[DD-PBE0 on HSE06 geometries] sapphire (aluminium oxide), Cu_{i}-La_{Al} pair, charge 0, spin 1/2, about C1 symmetry, nucleus: O with 4 Al at 1.87 to 2.09 Å, 3.32 Å from the atom with the most spin (remark: this charge is never the stable one): isotropic part of the ¹⁷O hyperfine tensor = -35.7 MHz, anisotropic ¹⁷O hyperfine coupling constant b (A∥ = a + 2b) = -3.21 MHz, electric quadrupole interaction constant eQV_zz/h of O-17 = 1.67 MHz, Voronoi spin population of the atom = 0.029 electrons
[PBEsol on HSE06 geometries] monoclinic HfO2 (P21/c), C on O's site next to S on O's site, charge +1, spin 1/2, on the O site with 3 Hf at a mean 2.08 Å and the O site with 3 Hf at a mean 2.08 Å, about C1 symmetry, nucleus: O with 3 Hf at 2.04 to 2.14 Å, 2.77 Å from the atom with the most spin: isotropic part of the ¹⁷O hyperfine tensor = -7.67 MHz, anisotropic ¹⁷O hyperfine coupling constant b (A∥ = a + 2b) = -3.29 MHz, electric quadrupole interaction constant eQV_zz/h of O-17 = 0.63 MHz, Voronoi spin population of the atom = 0.024 electrons